Simulation summary

According to RPBE//rev-vdW-DF2, the reaction Mo((CH3)3CNH)(NH3)* → Mo((CH3)3CNH)(NH2)* + H* on Mo/N-terminated β-Mo2N(001) (remark: the program warned about an electronic state) has an activation barrier from the adsorbed reactant of 0.74 eV.

At the optB88-vdW//rev-vdW-DF2 level, the Cu(111)-mediated cleavage BHOCH(CH₂N(CH₃)₂)(CH₃)_ads → dmap_ads + BH_ads (dmap: 1-dimethylamino-2-propoxide) (remark: the same calculation in rev-vdW-DF2 missed its lab check) shows an activation barrier from the adsorbed reactant of 1.50 eV.

According to rev-vdW-DF2, CH₃NCO* → CH₃N* + CO* on Ru(101̄1) (remark: this method missed its lab check) has an activation barrier from the adsorbed reactant of 0.43 eV and an energy of the transition state relative to the gas-phase reactant of -1.76 eV.

According to r2SCAN+rVV10//rev-vdW-DF2, the reaction Al(N(CH3)3)* → Al* + N(CH3)3* on Al/Sc-terminated Al3Sc(111) (remark: the same calculation in rev-vdW-DF2 missed its lab check) has an activation barrier from the adsorbed reactant of 0.83 eV.

At the RPBE//rev-vdW-DF2 level, SiHBr₃* → SiHBr₂* + Br* on the Si-terminated NbSi₂(101̄2) surface (remark: a lower path, on which other bonds change too, may exist; further bonds break past the saddle; the reactant is unbound in this method, so this means little) shows an activation barrier from the adsorbed reactant of 0.40 eV.

According to rev-vdW-DF2, the surface reaction chain-C6(ads) → CCCCC(ads) + C(ads) on Ir(211) (chain-C6: a chain of bare carbon atoms) (remark: this method missed its lab check; a much lower path may exist) has an activation barrier from the adsorbed reactant of 1.26 eV.

According to rev-vdW-DF2, the reaction Ir(Me-amd)(CO)* → Ir(CO)* + Me-amd* on Si-terminated IrSi(011) (axes b < a < c) (Me-amd: N,N'-dimethylacetamidinate) (remark: this method missed its lab check) has an activation barrier from the adsorbed reactant of 0.54 eV.

According to rev-vdW-DF2, AlH(CH₃)Br* → AlH(CH₃)* + Br* on the Al-terminated Al₃Ti(110) surface (remark: this method missed its lab check; the top lies below the separated reactants or products) has an activation barrier from the adsorbed reactant of 0.11 eV and an energy of the transition state relative to the gas-phase reactant of -1.73 eV.